gaseous PbCl, name: lead monochloride
functional: ωB97M-V//ωB97X-D3(BJ)
remark: not checked against measurements
vertical ionization energy: 7.52 eV
adiabatic ionization energy: 7.44 eV
EA_vert: 1.03 eV
adiabatic electron affinity E_ea: 1.19 eV
vertical detachment energy of the anion: 1.27 eV

gaseous TeH(CF3), name: hydrido(trifluoromethyl)tellurium
functional: B2GP-PLYP-D3(BJ)//ωB97X-D3(BJ)
remark: not checked against measurements
vertical ionization energy: 9.34 eV
adiabatic ionization energy: 9.18 eV
adiabatic electron affinity E_ea: 0.66 eV
vertical detachment energy of the anion: 1.85 eV

gaseous GeMeCl, name: chloro(methyl)germanium
functional: ωB97M-V//ωB97X-D3(BJ)
remark: not checked against measurements
vertical ionization energy: 9.12 eV
adiabatic ionization energy: 8.78 eV
EA_vert: 0.77 eV
adiabatic electron affinity E_ea: 0.97 eV
vertical detachment energy of the anion: 1.11 eV

gaseous COS, name: carbonyl sulfide
functional: B2GP-PLYP-D3(BJ)//ωB97X-D3(BJ)
vertical ionization energy: 11.29 eV
adiabatic ionization energy: 11.13 eV

gaseous InMe(NMe3), name: methyl(trimethylamine)indium
functional: B2GP-PLYP-D3(BJ)//ωB97X-D3(BJ)
remark: not checked against measurements
vertical ionization energy: 6.64 eV
adiabatic ionization energy: 6.35 eV

gaseous Si(NH2)2, name: diamidosilicon
functional: r²SCAN-D4//ωB97X-D3(BJ)
remark: not checked against measurements
vertical ionization energy: 8.53 eV
adiabatic ionization energy: 7.97 eV

gaseous Se(SH)2, name: bis(sulfanyl)selenium
functional: r²SCAN-D4//ωB97X-D3(BJ)
remark: not checked against measurements
vertical ionization energy: 9.24 eV
adiabatic ionization energy: 8.42 eV
adiabatic electron affinity E_ea: 1.37 eV
vertical detachment energy of the anion: 2.45 eV

gaseous PtO(OH)2, name: dihydroxooxoplatinum
functional: B2GP-PLYP-D3(BJ)//ωB97X-D3(BJ)
remark: not checked against measurements
vertical ionization energy: 9.79 eV
adiabatic ionization energy: 9.66 eV
EA_vert: 1.20 eV
adiabatic electron affinity E_ea: 2.33 eV
vertical detachment energy of the anion: 3.73 eV

gaseous PH2(OSiMe3), name: (trimethylsiloxy)phosphine
functional: r²SCAN-D4//ωB97X-D3(BJ)
remark: not checked against measurements
vertical ionization energy: 9.03 eV
adiabatic ionization energy: 8.10 eV

gaseous SiF3(OSiMe3), name: trifluoro(trimethylsiloxy)silane
functional: ωB97M-V//ωB97X-D3(BJ)
remark: not checked against measurements
vertical ionization energy: 10.86 eV
adiabatic ionization energy: 9.76 eV

gaseous Sn(OH)3, name: trihydroxotin
functional: ωB97M-V//ωB97X-D3(BJ)
remark: not checked against measurements
vertical ionization energy: 9.10 eV
adiabatic ionization energy: 8.07 eV
EA_vert: 2.20 eV
adiabatic electron affinity E_ea: 3.00 eV
vertical detachment energy of the anion: 3.58 eV

gaseous SiMe2(tBu), name: (tert-butyl)dimethylsilicon
functional: r²SCAN-D4//ωB97X-D3(BJ)
remark: not checked against measurements
vertical ionization energy: 7.13 eV
adiabatic ionization energy: 6.13 eV
EA_vert: 0.23 eV
vertical detachment energy of the anion: 1.33 eV

gaseous CaF, name: calcium monofluoride
functional: r²SCAN-D4//ωB97X-D3(BJ)
remark: not checked against measurements
vertical ionization energy: 5.78 eV
adiabatic ionization energy: 5.70 eV
EA_vert: 0.82 eV
adiabatic electron affinity E_ea: 0.83 eV
vertical detachment energy of the anion: 0.87 eV

gaseous MoMe, name: methylmolybdenum
functional: B2GP-PLYP-D3(BJ)//ωB97X-D3(BJ)
remark: not checked against measurements
vertical ionization energy: 7.28 eV
adiabatic ionization energy: 7.25 eV

gaseous Al(O2CH)3, name: tris(formato)aluminium
functional: CCSD(T)//ωB97X-D3(BJ)
remark: not checked against measurements
vertical ionization energy: 12.07 eV
adiabatic ionisation potential (AIP) for forming the rearranged cation: 10.49 eV

gaseous SnMe(NH2)3, name: triamido(methyl)tin
functional: PBE0-D3(BJ)//ωB97X-D3(BJ)
remark: not checked against measurements
vertical ionization energy: 8.58 eV
adiabatic ionization energy: 7.98 eV

gaseous Mn(EtCp), name: (ethylcyclopentadienyl)manganese
functional: CCSD(T)//ωB97X-D3(BJ)
vertical ionization energy: 6.93 eV
adiabatic ionization energy: 6.65 eV

gaseous NiCl2(NMe3), name: dichloro(trimethylamine)nickel
functional: PBE0-D3(BJ)//ωB97X-D3(BJ)
remark: not checked against measurements
vertical ionization energy: 9.45 eV
adiabatic ionisation energy (cation relaxes to weakly associated fragments): 8.64 eV
EA_vert: 1.65 eV
adiabatic electron affinity E_ea: 1.83 eV
vertical detachment energy of the anion: 1.98 eV

gaseous ZnEt(vinyl), name: ethyl(vinyl)zinc
functional: CCSD(T)//ωB97X-D3(BJ)
remark: not checked against measurements
vertical ionization energy: 9.13 eV
adiabatic ionization energy: 8.60 eV

gaseous AlH3(NH3), name: amminetrihydridoaluminium
functional: CCSD(T)//ωB97X-D3(BJ)
remark: not checked against measurements
vertical ionization energy: 10.14 eV
adiabatic ionization energy: 8.97 eV

gaseous Bi(SiH3), name: (silyl)bismuth
functional: CCSD(T)//ωB97X-D3(BJ)
remark: not checked against measurements
vertical ionization energy: 7.74 eV
adiabatic ionization energy: 7.57 eV
EA_vert: 1.49 eV
adiabatic electron affinity E_ea: 1.57 eV
vertical detachment energy of the anion: 1.64 eV

gaseous (CH2SiH2)3, name: 1,3,5-trisilacyclohexane
functional: CCSD(T)//ωB97X-D3(BJ)
vertical ionization energy: 10.35 eV
adiabatic ionization energy: 9.48 eV

gaseous NiPr2, name: diisopropylaminyl radical
functional: ωB97M-V//ωB97X-D3(BJ)
remark: not checked against measurements
vertical ionization energy: 8.64 eV
adiabatic ionisation potential (AIP) for forming the rearranged cation: 5.09 eV
EA_vert: 0.46 eV
vertical detachment energy of the anion: 0.86 eV

gaseous Ti(SH), name: (sulfanyl)titanium
functional: B2GP-PLYP-D3(BJ)//ωB97X-D3(BJ)
remark: not checked against measurements; not a one-electron transition, so may not be a spectrum's first strong band
vertical ionization energy: 6.65 eV

gaseous Ge(SiH3)3, name: tris(silyl)germanium
functional: PBE0-D3(BJ)//ωB97X-D3(BJ)
remark: not checked against measurements
vertical ionization energy: 7.65 eV
adiabatic ionization energy: 7.10 eV
EA_vert: 1.58 eV
adiabatic electron affinity E_ea: 2.50 eV
vertical detachment energy of the anion: 3.35 eV

gaseous CrCp2, name: bis(cyclopentadienyl)chromium
functional: ωB97M-V//ωB97X-D3(BJ)
vertical ionization energy: 5.48 eV
adiabatic ionization energy: 5.43 eV

gaseous Cu(PMe3), name: (trimethylphosphine)copper
functional: r²SCAN-D4//ωB97X-D3(BJ)
remark: not checked against measurements
vertical ionization energy: 5.44 eV
adiabatic ionization energy: 5.31 eV
adiabatic electron affinity (anion is a weakly bound complex of fragments): 0.38 eV
VDE of the anionic complex of weakly interacting fragments: 1.46 eV

gaseous Se(OEt), name: ethoxoselenium
functional: PBE0-D3(BJ)//ωB97X-D3(BJ)
remark: not checked against measurements
vertical ionization energy: 8.69 eV
adiabatic ionization energy: 8.49 eV
EA_vert: 1.50 eV
adiabatic electron affinity E_ea: 1.76 eV
vertical detachment energy of the anion: 1.89 eV

gaseous GaH(NH3), name: amminehydridogallium
functional: B2GP-PLYP-D3(BJ)//ωB97X-D3(BJ)
remark: not checked against measurements
vertical ionization energy: 7.25 eV
adiabatic ionization energy: 6.92 eV

gaseous AsHBr2, name: dibromoarsine
functional: ωB97M-V//ωB97X-D3(BJ)
vertical ionization energy: 9.96 eV

gaseous MnOCl, name: chlorooxomanganese
functional: r²SCAN-D4//ωB97X-D3(BJ)
remark: not checked against measurements
vertical ionization energy: 10.01 eV
EA_vert: 2.53 eV
adiabatic electron affinity E_ea: 2.71 eV
vertical detachment energy of the anion: 2.81 eV

gaseous ScMe, name: methylscandium
functional: CCSD(T)//ωB97X-D3(BJ)
remark: not checked against measurements; not a one-electron transition, so may not be a spectrum's first strong band
vertical ionization energy: 6.46 eV